Compound; Space group; Case; Functional; Remark; Result
intermetallic MgYPt2Al2; P-3m1; -; mBEEF; -; cell volume per atom 18.0 Å3/atom
Ga3B4P7; I-4m2; 1.5 GPa; DD-r²SCANH; -; calculated E_g^dir 1.100 eV
HfW2N3; R32; -; HSE; doubtful: it includes the strain energy of another functional's geometry; heat of formation -0.67 eV atom⁻¹
NbOs3; Pm-3m; -; GGA-PBEsol; -; lowest ω_opt(Γ) (< 0 if imaginary) 126.1 cm^-1